Relaxed structures from a DFT study of randomly placed Pt atoms on W sites in W (Im-3m); 3.0 per 100 lattice sites

They can include metastable forms, forms that only their symmetry keeps from distorting, and reference structures, such as a clean host or a free molecule. Many lattices were held, and may come from another functional. Learned potentials proposed many of the starting structures, and made any amorphous part.

A periodic cell (6 Pt and 194 W atoms), relaxed in PBEsol with the lattice free:
200
Lattice="-3.1426 -6.2847 -12.5727 3.1422 -12.569 6.2863 -14.145 -1.5718 4.716" pbc="T T T"
W -4.734 -7.85 -10.994
W -6.297 -9.429 -9.433
W -3.141 -9.428 -9.426
W -6.286 -6.288 -9.43
W -3.142 -6.285 -9.43
W -1.567 -14.141 -7.856
W -4.713 -10.998 -7.853
W -1.575 -10.998 -7.867
W -7.857 -7.857 -7.857
W -10.988 -7.829 -7.891
W -4.708 -7.849 -7.866
W -4.716 -4.713 -7.856
W -7.849 -11.004 -7.809
W -14.168 -7.819 -7.839
W -6.291 -15.718 -6.281
W -3.146 -15.714 -6.284
W -12.576 -12.564 -6.281
W -9.445 -12.603 -6.302
W -6.261 -12.598 -6.305
W -3.14 -12.569 -6.286
W -15.716 -9.429 -6.283
W -12.565 -9.404 -6.318
W -9.456 -9.396 -6.311
W -6.258 -9.403 -6.31
W -3.141 -9.428 -6.286
W -9.421 -6.281 -6.275
W -6.286 -6.283 -6.284
W -3.144 -6.283 -6.284
W -12.567 -6.244 -6.279
W -7.863 -17.305 -4.731
W -4.72 -17.285 -4.713
W -1.573 -17.282 -4.715
W -14.148 -14.139 -4.711
W -11.004 -14.141 -4.718
W -7.86 -14.123 -4.718
W -4.714 -14.142 -4.713
W -1.559 -14.139 -4.715
W -14.131 -10.997 -4.708
W -10.96 -10.997 -4.713
Pt -7.872 -10.993 -4.728
W -4.755 -10.998 -4.7
W -1.585 -11.001 -4.716
W -14.142 -7.859 -4.716
W -11.007 -7.857 -4.731
W -7.862 -7.893 -4.717
W -4.717 -7.856 -4.714
W -1.58 -7.865 -4.721
W -7.858 -4.71 -4.713
W -4.716 -4.712 -4.715
W -1.572 -4.714 -4.716
W -12.583 -12.562 -3.153
W -12.571 -9.426 -3.157
W -9.459 -18.87 -3.118
W -6.255 -18.842 -3.108
W -12.572 -15.716 -3.142
W -9.427 -15.727 -3.103
W -6.286 -15.713 -3.141
W -3.145 -15.713 -3.144
W -0.004 -15.71 -3.142
W -9.452 -12.597 -3.116
W -6.258 -12.58 -3.13
W -3.145 -12.569 -3.146
W -0.003 -12.57 -3.144
W -15.714 -9.43 -3.143
W -9.451 -9.403 -3.119
W -6.258 -9.408 -3.121
W -3.141 -9.426 -3.145
W -15.723 -6.292 -3.136
W -12.572 -6.287 -3.129
W -9.421 -6.291 -3.136
W -6.283 -6.283 -3.142
W -3.144 -6.286 -3.144
W -6.29 -3.144 -3.142
W -3.146 -3.143 -3.141
W -14.152 -17.284 -1.57
W -11.032 -17.295 -1.585
W -7.837 -17.309 -1.601
W -4.705 -17.275 -1.56
W -14.149 -14.14 -1.569
W -11.037 -14.124 -1.589
W -7.838 -14.119 -1.604
W -4.706 -14.149 -1.559
W -1.562 -14.148 -1.582
W -14.143 -10.999 -1.569
W -11.002 -10.995 -1.569
W -7.862 -10.991 -1.614
W -1.574 -10.998 -1.572
W -14.148 -7.857 -1.573
W -11.014 -7.849 -1.57
W -7.869 -7.846 -1.578
W -4.71 -7.848 -1.565
W -1.562 -7.846 -1.578
W -14.149 -4.712 -1.574
W -11.009 -4.718 -1.587
W -7.862 -4.713 -1.576
W -4.694 -4.72 -1.575
W -1.523 -4.709 -1.572
W -1.556 -1.573 -1.57
W -4.717 -10.999 -1.528
W -12.581 -18.849 0.008
W -12.539 -15.71 0
Pt -9.414 -15.694 -0.01
W -6.326 -15.714 0.003
W -3.155 -15.711 0.005
W -0.004 -15.711 0.001
W -12.575 -12.568 0.002
W -9.43 -12.61 0.005
W -6.31 -12.596 -0.026
W -3.117 -12.594 -0.023
W 0.003 -12.57 0.001
W -9.422 -9.452 -0.003
W -12.572 -9.431 -0.004
W -6.309 -9.403 -0.02
W -3.118 -9.401 -0.026
W 0.001 -9.43 0.002
W -12.583 -6.295 0.029
W -9.424 -6.29 -0.002
W -6.279 -6.289 -0.003
W -3.145 -6.28 0.001
W -0.025 -6.309 0.023
W -9.438 -3.154 0.013
W -6.264 -3.181 -0.017
W -3.146 -3.143 0.003
W -0.018 -3.115 0.021
W 0.001 -0.001 0
W -14.171 -7.879 1.547
W -10.975 -7.878 1.547
W -14.168 -4.685 1.545
W -11.002 -4.71 1.472
W -7.836 -4.703 1.546
Pt -7.819 -1.516 1.541
W -11.026 -17.303 1.593
W -7.835 -17.307 1.591
W -11.03 -14.118 1.597
W -7.833 -14.113 1.604
W -4.715 -14.101 1.588
W -1.575 -14.141 1.571
W 1.564 -14.131 1.565
W -14.141 -11.002 1.572
W -10.987 -10.998 1.57
W -7.82 -10.991 1.557
Pt -4.716 -11.001 1.568
W -1.616 -10.998 1.57
W 1.555 -10.998 1.572
W -4.717 -7.897 1.575
W -1.579 -7.863 1.577
W -7.861 -7.842 1.568
W -4.714 -4.728 1.59
W -1.578 -4.714 1.575
W -4.755 -1.577 1.575
W -12.57 -15.707 3.142
W -9.426 -15.711 3.104
W -9.431 -12.564 3.143
W 0.005 -12.569 3.146
W -12.57 -9.38 3.144
W -9.433 -9.414 3.143
W 0.005 -9.428 3.142
Pt -12.571 -6.279 3.136
W -6.302 -6.284 3.138
W -3.151 -6.28 3.143
W -0.004 -6.286 3.146
W -9.475 -6.242 3.147
W -12.526 -3.192 3.141
W -6.281 -15.711 3.156
W -6.3 -12.585 3.175
W -3.116 -12.594 3.173
W -12.581 -12.545 3.15
W -6.31 -9.401 3.174
W -3.119 -9.404 3.171
Pt -9.475 -3.202 3.197
W -6.303 -3.173 3.163
W -7.87 -14.15 4.724
W -11.001 -14.139 4.719
W -1.565 -14.149 4.726
W -11.006 -10.999 4.712
W -7.872 -10.991 4.704
W -4.719 -10.999 4.677
W -1.564 -10.991 4.708
W 1.574 -11.001 4.713
W -10.98 -7.87 4.736
W -7.874 -7.855 4.71
W -4.719 -7.859 4.715
W -1.557 -7.855 4.715
W -7.817 -4.741 4.737
W -4.718 -14.144 4.755
W -11.004 -4.717 4.8
W -9.429 -15.71 6.267
W -9.443 -12.566 6.281
W 0 -12.574 6.288
W -6.328 -12.546 6.269
W -3.118 -12.549 6.27
W -12.573 -9.433 6.29
W -9.421 -9.432 6.296
W -6.284 -9.431 6.306
W -12.587 -6.298 6.262
W -7.846 -14.12 7.84
W -10.99 -14.141 7.861
W -11.003 -10.999 7.859
W -7.858 -10.995 7.862
W -9.437 -12.594 9.419

A periodic cell (6 Pt and 194 W atoms), relaxed in PBEsol with the lattice free:
200
Lattice="0.002 -6.2787 -12.5685 -12.5748 -6.2811 3.1454 -6.2923 12.5722 -6.2905" pbc="T T T"
W -6.291 6.294 -18.822
W -7.884 4.702 -17.309
W -12.589 0.023 -15.703
W -6.304 0.068 -15.731
W -9.433 3.148 -15.711
W -12.579 3.158 -15.716
W -6.289 3.198 -15.715
Pt -6.288 6.292 -15.678
W -17.277 -1.574 -14.157
Pt -4.759 -1.563 -14.166
W -17.271 1.604 -14.165
W -14.145 -1.558 -14.144
W -10.977 -1.555 -14.139
W -7.813 -1.564 -14.147
W -4.716 1.545 -14.141
W -14.15 1.585 -14.142
W -11.002 1.581 -14.143
W -7.864 1.582 -14.126
W -11.01 4.72 -14.145
W -7.891 4.691 -14.118
W -3.13 -3.151 -12.561
W -15.719 -3.129 -12.568
W -12.58 -3.134 -12.573
W -9.431 -3.135 -12.552
W -15.767 0.01 -12.57
W -12.602 0.017 -12.576
W -9.436 0.007 -12.573
W -6.303 0.042 -12.551
W -15.723 3.154 -12.575
W -12.582 3.15 -12.573
W -6.287 3.152 -12.568
W -9.433 6.292 -12.573
W -6.286 6.293 -12.619
W -6.317 -3.166 -12.542
W -3.12 0.029 -12.549
W -9.442 3.139 -12.547
W -4.704 -1.572 -11.052
W -7.861 -7.854 -10.995
W -14.181 -7.846 -10.995
W -11.017 -7.848 -10.993
W -4.716 -7.849 -10.996
W -14.146 -4.706 -11.017
W -11.031 -4.723 -11.02
W -7.842 -4.737 -11.016
W -4.715 -4.708 -10.999
W -1.586 -4.693 -11.015
W -17.269 -1.6 -10.973
W -14.149 -1.564 -11.001
W -11.028 -1.554 -11.029
W -7.831 -1.527 -11.027
W -17.259 1.611 -10.972
W -14.145 1.58 -10.985
W -11.005 1.583 -11
W -4.72 1.578 -10.996
W -14.154 4.721 -11.003
W -11.014 4.73 -11.01
W -7.867 4.727 -11
W -4.717 4.72 -11.015
W -7.861 7.861 -11.001
W -7.87 1.592 -10.949
W -9.48 -0.067 -9.457
W -6.284 6.296 -9.453
W -12.573 -9.415 -9.423
W -9.423 -9.396 -9.435
W -12.572 -6.276 -9.426
W -6.269 -6.277 -9.427
W -3.101 -6.279 -9.426
W -9.426 -6.233 -9.428
W -15.695 -3.14 -9.42
W -12.539 -3.137 -9.426
Pt -9.39 -3.141 -9.424
W -6.336 -3.134 -9.42
W -3.161 -3.137 -9.428
W -15.717 0.011 -9.429
W -12.586 0.001 -9.433
W -6.261 -0.017 -9.449
W -3.147 0.004 -9.424
W -12.577 3.142 -9.433
W -3.147 3.145 -9.427
W -15.716 3.16 -9.42
W -9.456 3.164 -9.412
W -6.268 3.187 -9.447
W -12.589 6.301 -9.437
W -9.429 6.289 -9.432
W -6.291 9.433 -9.431
W -14.141 -7.849 -7.855
W -11.001 -7.847 -7.855
W -7.861 -7.848 -7.855
W -4.719 -4.707 -7.859
W -14.15 -1.562 -7.855
W -4.716 -1.565 -7.876
W -1.573 -1.563 -7.86
Pt -7.841 1.53 -7.913
W -17.291 1.584 -7.856
W -10.987 1.553 -7.887
W -4.756 1.579 -7.857
W -17.305 4.73 -7.867
W -14.15 4.721 -7.861
W -11.016 4.748 -7.911
W -7.84 4.703 -7.879
W -7.848 7.848 -7.862
W -11.003 7.861 -7.861
W -14.143 -4.7 -7.848
W -11.024 -4.727 -7.836
W -7.835 -4.727 -7.825
W -1.597 -4.68 -7.829
W -11.026 -1.552 -7.841
W -7.835 -1.49 -7.825
W -14.137 1.582 -7.814
W -4.716 4.72 -7.838
W -12.578 -9.462 -6.28
W -12.585 -6.298 -6.275
W -9.432 -6.277 -6.284
W -6.279 -6.286 -6.279
W -12.576 -3.141 -6.282
W -9.428 -3.128 -6.327
W -6.291 -3.133 -6.284
W -3.153 -3.129 -6.281
W -0.001 -3.14 -6.284
W -15.745 -0.015 -6.309
W -12.56 -0.013 -6.301
W -9.459 0.018 -6.256
W -3.147 0.005 -6.284
W -3.161 3.144 -6.286
W -15.734 3.176 -6.312
W -12.496 3.179 -6.319
W -6.308 3.166 -6.265
W -15.722 6.293 -6.285
W -12.578 6.291 -6.287
W -9.433 6.251 -6.285
W -6.289 6.289 -6.294
W -9.441 9.408 -6.297
W -6.292 9.428 -6.291
W -6.262 -0.005 -6.239
Pt -9.483 3.189 -6.228
W -11.001 -7.846 -4.712
W -14.162 -4.693 -4.712
W -11.005 -4.708 -4.714
W -7.86 -4.707 -4.714
W -4.714 -4.707 -4.713
W -11.009 -1.579 -4.709
W -7.865 -1.569 -4.711
W -4.707 -1.577 -4.707
W -1.57 -1.57 -4.715
W -14.149 -1.53 -4.715
W -11.072 1.531 -4.689
W -7.858 1.545 -4.742
W -17.254 1.577 -4.713
Pt -14.142 1.599 -4.723
W -4.716 1.574 -4.715
W -17.293 4.718 -4.719
W -14.146 4.676 -4.722
W -11.027 4.747 -4.69
W -7.818 4.738 -4.694
W -4.719 4.716 -4.655
W -14.152 7.845 -4.717
W -11.006 7.858 -4.719
W -7.869 7.866 -4.726
W -4.718 7.86 -4.718
W -9.435 -3.139 -3.159
W -9.431 3.147 -3.166
W -6.314 3.109 -3.169
W -3.121 3.12 -3.169
W -12.577 -6.281 -3.14
W -9.432 -6.276 -3.14
W -12.582 -3.144 -3.143
W -6.29 -3.141 -3.142
W -3.143 -3.144 -3.136
W -15.739 -0.021 -3.122
W -12.564 -0.029 -3.114
W -9.428 0.004 -3.142
W -6.28 -0.007 -3.137
W -3.14 0 -3.14
W -15.738 3.168 -3.128
W -12.543 3.174 -3.12
W -15.726 6.294 -3.146
W -9.433 6.288 -3.145
W -14.138 -4.718 -1.578
W -11.002 -4.71 -1.57
W -7.86 -4.709 -1.566
W -14.147 -1.571 -1.568
W -10.993 -1.579 -1.559
W -7.859 -1.568 -1.57
W -4.713 -1.563 -1.568
W -1.571 -1.573 -1.572
W -14.139 1.586 -1.619
W -11 1.572 -1.571
W -7.864 1.57 -1.59
W -4.719 1.604 -1.574
W -1.573 1.571 -1.571
W -12.575 -6.279 0.019
W -12.575 -3.141 0.002
W -9.429 -3.137 -0.001
W -6.285 -3.143 0.001
W -15.694 0.032 -0.014
W -12.58 -0.007 -0.008
W -9.43 0.005 -0.001
W -6.279 -0.011 -0.006
W -3.143 -0.004 0.002
W -11.003 -4.712 1.574

A periodic cell (6 Pt and 194 W atoms), relaxed in PBEsol with the lattice free:
200
Lattice="0.0008 12.5704 6.2882 -0.0028 6.285 -12.5757 -15.7082 0.0006 -0.0031" pbc="T T T"
W -12.564 6.287 -12.575
W -14.14 7.861 -11.002
W -10.996 7.859 -11.004
W -7.857 7.856 -11.002
W -4.714 7.857 -11.005
W -1.575 7.876 -10.999
W -3.144 9.41 -9.453
W -3.141 6.236 -9.437
W -12.577 6.294 -9.443
W -9.43 6.281 -9.438
W -6.277 6.277 -9.444
W -0.006 6.285 -9.432
W -12.567 9.432 -9.435
W -9.429 9.428 -9.439
W -6.287 9.422 -9.435
W -0.003 9.427 -9.434
W -15.683 12.548 -9.409
W -3.175 12.542 -9.405
W -6.291 12.567 -9.417
W -14.142 4.714 -7.863
W -11.023 4.732 -7.897
W -7.831 4.721 -7.885
W -7.86 7.85 -7.862
W -14.137 7.858 -7.862
W -10.997 7.853 -7.859
W -4.715 7.85 -7.863
W -1.573 7.857 -7.86
W -14.129 10.989 -7.852
W -10.994 11.001 -7.857
W -7.86 10.993 -7.864
W -4.722 10.984 -7.855
W -1.575 10.997 -7.858
W -14.145 14.133 -7.853
W -10.996 14.142 -7.861
W -7.848 14.131 -7.852
W -4.713 14.139 -7.867
W -1.576 14.142 -7.909
W -4.731 4.727 -7.841
W -1.552 4.735 -7.831
W -15.698 3.144 -6.29
W -12.523 3.145 -6.29
W -6.322 3.146 -6.284
W -3.143 3.15 -6.266
W -9.432 6.233 -6.291
W -15.691 6.303 -6.291
W -12.565 6.286 -6.29
W -6.299 6.3 -6.291
W -3.142 6.286 -6.289
W -12.564 9.427 -6.29
W -9.438 9.402 -6.303
W -6.287 9.425 -6.292
W -3.134 9.417 -6.302
W 0 9.431 -6.287
W -15.705 12.562 -6.298
W -12.564 12.571 -6.291
W -9.43 12.567 -6.289
W -6.294 12.558 -6.259
W -3.143 12.571 -6.294
W -15.707 15.71 -6.293
W -12.568 15.712 -6.288
W -9.435 15.718 -6.28
W -6.286 15.709 -6.293
W -3.132 15.723 -6.258
Pt -9.472 3.168 -6.245
W -4.716 14.139 -4.782
W -1.552 14.112 -4.761
W -14.141 4.709 -4.723
W -11.034 4.735 -4.683
W -7.83 4.733 -4.695
W -4.735 4.735 -4.74
W -1.547 4.737 -4.739
W -14.138 7.858 -4.718
W -10.997 7.854 -4.718
W -7.857 7.851 -4.72
W -4.713 7.853 -4.717
W -1.575 7.854 -4.7
W -14.14 11 -4.716
W -10.999 10.999 -4.701
W -7.887 10.966 -4.747
W -4.679 10.972 -4.746
W -1.57 10.998 -4.717
W -14.139 14.141 -4.717
W -10.997 14.142 -4.718
W -7.878 14.168 -4.73
W -14.135 17.283 -4.715
W -10.997 17.287 -4.736
W -7.859 17.284 -4.719
W -4.74 17.305 -4.742
W -1.543 17.316 -4.747
W -9.416 3.148 -3.192
Pt -6.297 12.526 -3.162
W -12.563 12.564 -3.155
W -9.384 12.567 -3.151
W -12.581 15.713 -3.15
Pt -3.116 15.731 -3.17
W -12.58 3.143 -3.146
W -6.244 3.15 -3.146
W -0.042 3.144 -3.145
Pt -3.13 3.154 -3.148
W -3.142 6.249 -3.145
W -12.577 6.295 -3.135
W -9.428 6.289 -3.143
W -6.277 6.312 -3.135
W -0.002 6.285 -3.146
W -12.564 9.43 -3.144
W -9.426 9.429 -3.147
W -3.142 9.43 -3.146
W -0.002 9.43 -3.143
W -6.283 9.474 -3.146
W -3.187 12.614 -3.144
W -0.019 12.573 -3.145
W -9.414 15.713 -3.109
W -6.234 15.671 -3.149
W -0.052 15.71 -3.144
W -4.733 1.548 -1.553
W -14.144 1.582 -1.566
W -10.993 1.574 -1.567
W -7.85 1.583 -1.568
W -14.129 4.703 -1.584
W -10.995 4.712 -1.569
W -7.858 4.713 -1.575
W -4.744 4.728 -1.559
W -14.147 7.849 -1.583
W -7.845 7.847 -1.581
W -10.996 7.853 -1.574
W -4.711 7.859 -1.573
W -14.131 11.011 -1.585
W -4.692 10.989 -1.559
W -1.572 11 -1.573
W -11.012 14.12 -1.608
W -14.149 14.156 -1.585
W -7.84 14.157 -1.581
W -1.549 1.549 -1.548
W -1.542 4.74 -1.543
W -1.575 7.856 -1.535
W -10.996 11 -1.529
W -7.89 10.969 -1.541
W -4.713 14.15 -1.504
W -1.563 14.118 -1.548
W -15.69 0.002 -0.002
W -9.43 0.002 -0.001
W -3.139 0.002 -0.003
W -12.564 3.146 -0.003
W -9.425 3.147 -0.021
W -6.285 3.146 -0.001
W -3.143 3.14 -0.039
W -0.001 3.146 0.005
W -15.678 6.276 -0.016
W -12.563 6.286 0.003
W -9.427 6.286 0
W -6.293 6.295 0.015
W -3.171 6.262 -0.024
W -15.689 9.448 -0.023
W -12.589 9.408 -0.021
W -9.41 9.404 -0.015
W -6.283 9.427 0.002
W -3.157 9.444 -0.01
W -15.697 12.557 -0.006
W -12.59 12.599 -0.025
W -6.295 12.552 -0.042
W -3.141 12.569 0.006
W -9.399 12.668 -0.03
Pt -10.968 11.015 1.538
W -1.545 14.097 1.55
W -14.135 4.717 1.571
W -10.994 4.732 1.574
W -7.854 4.715 1.572
W -4.714 4.712 1.574
W -1.571 4.757 1.578
Pt -1.575 7.836 1.588
W -14.176 7.858 1.57
W -11.005 7.897 1.568
W -7.842 7.854 1.572
W -4.672 7.858 1.573
W -14.098 11 1.568
W -7.899 10.996 1.573
W -4.725 10.999 1.573
W -1.559 10.954 1.573
W -14.142 14.141 1.564
W -11.028 14.068 1.602
W -7.824 14.119 1.585
W -4.729 14.121 1.555
W -12.559 6.29 3.141
W -9.427 6.286 3.144
W -6.286 9.427 3.144
W -6.276 12.562 3.135
W -3.137 12.616 3.145
W -0.002 12.57 3.144
W -12.582 9.414 3.157
W -9.405 9.406 3.165
W -15.684 9.453 3.164
W -3.164 9.469 3.182
W -12.592 12.582 3.175
W -9.403 12.597 3.173
W -14.127 11.007 4.725
W -10.991 11 4.678
W -7.857 10.998 4.715
W -4.72 11.006 4.719
W -1.568 11.001 4.712
W -6.301 12.569 6.283
